Simulation summary

r2SCAN meta-GGA run on Zr-Ru-Bi compound Zr6RuBi2 (P31m) finished: a = 7.985 angstrom, c = 3.679 angstrom
HSE06 hybrid DFT run on KB2TaO6 (Pmn21), neutral O vacancy (site 3 of 4), 40-atom cell, from the pure elements (remark: doubtful: it includes the strain energy of another functional's geometry) finished: formation energy = 5.9 eV